DFT results

PET-MAD-S 1.6+D3(BJ) (machine-learned potential) gives trigonal Mg3SSeTe [P3m1] (external pressure of 1 GPa) a volume of 26.3 Å³ per atom. PBEsol gives a free-standing 2D crystal of GeYSbTe4 (remark: doubtful) an ionization potential of 6.02 eV. PBE+D3(BJ) predicts that hexagonal SnSeTe [P6_3mc] has a density of states within about 0.2 eV of the Fermi level of 0.568 states/eV per atom. r2SCAN gives a free-standing 2D crystal of gallium selenide (remark: doubtful) a lowest optical phonon at the zone centre (negative if imaginary) of 57.14 cm⁻¹.